polar orthorhombic (Pca21) Hf0.5Zr0.5O2 with Ti on 12.5% of the cation sites, clamped to the polar phase's (001) plane at -2% biaxial strain, in its own lowest orientation, one quasi-random Hf14Zr14Ti4O64 cell | r²SCAN+rVV10 | mean q_B(Ti): 2.36 e | mean q_B(Hf): 2.73 e | mean q_B(Zr): 2.69 e | mean q_B(O): -1.33 e